Calculated properties

initially bare GaAs(110), after adsorbing 6.7 HBr per nm², 1.35 nm² cell by RPBE//r2SCAN+rVV10 (remark: a rebuilt layer, which a real surface needn't reach; r2SCAN+rVV10 missed its lab check on level shifts) -> shift of the vacuum level from the unmodified surface (against the potential deep in the slab) -0.31 eV
bare m-ZrO2(-111) surface, C atom (bonded to O and Co) of intact adsorbed CoCp(CO)2, coverage 0.75 per nm² by r2SCAN ΔSCF on r2SCAN+rVV10 geometries (remark: not checked against measurements; less sure, as electrons probably drifted into a level that the hole pulls down) -> core-level C 1s binding-energy shift (relative to C bonded to O and Co in gaseous CoCp(CO)2) -1.41 eV, final-state (screening) part of the C 1s shift (relative to C bonded to O and Co in gaseous CoCp(CO)2) -1.70 eV
amorphous Ga-Zn mixed oxide with a molar Ga-to-Zn ratio of 1:5, O atom (neighbours Zn at 1.87 Å (which has 3 O), Zn at 1.89 Å (4 O), Zn at 1.89 Å (4 O), Zn at 2.20 Å (5 O); 3.66 Å from the defect) at an O vacancy (charge +2; the missing O was bonded to 4 Zn; nearest metals Zn at 2.3 Å, Zn at 2.4 Å, Zn at 2.6 Å, Zn at 3.3 Å and Zn at 3.4 Å) by LAK on r2SCAN geometries (remark: such values missed their lab check; a learned potential made the glass) -> quadrupole coupling C_Q of ¹⁷O 3.22 MHz, field-gradient asymmetry η 0.28
Al3Sc (scandium trialuminide) (Pm-3m), dissolved K, rich limits set by the pure elements or spontaneous vacancies, ignoring other compounds by DFT-r2SCAN (remark: this method missed its lab check) -> equilibrium activation energy of diffusion by Al vacancies, from its most stable site (Al-rich) 4.51 eV, equilibrium activation energy of diffusion by Al vacancies, from its most stable site (Sc-rich) 1.77 eV